{"compound": "ordered AlAs0.5P0.5", "space_group": "R3m", "method": "PET-OMat-S (machine-learned potential)", "formation energy [eV/atom]": -0.55}
{"compound": "BiAsSTe2", "space_group": "R3m", "method": "PBE+D3(BJ)", "remark": "without LO-TO splitting", "highest Γ-point phonon frequency [cm⁻¹]": 206}
{"compound": "TiMo", "space_group": "Cmmm", "method": "PET-OMat-S (machine-learned potential)", "V/N [Å3/atom]": 15.9}
{"compound": "LaS2", "space_group": "P4/nmm", "method": "DFT (PBEsol)", "electronic DOS in a window of about ±0.2 eV centered on the Fermi energy [states/eV per atom]": 0.168}